First-principles data

When (0001)-oriented wurtzite Al₀.₆₇Sc₀.₃₃N between shorted (110)-oriented molybdenum electrodes (8 cation planes thick, ordered alloy with zigzag chains of the rarer cation, bcc Mo strained to fit the film, single domain, with In in place of all the outermost cations at its top interface) is calculated with r2SCAN+rVV10 (remark: not checked against measurements; an interface reacted), the difference between the polarities in the two interfaces' mean electron barrier (polarized up minus down) is -0.43 eV, the energy difference between the polarities (polarized up minus down) is -0.73 J/m² and the voltage on the top electrode that makes both polarities equally stable (to first order) is 0.35 V.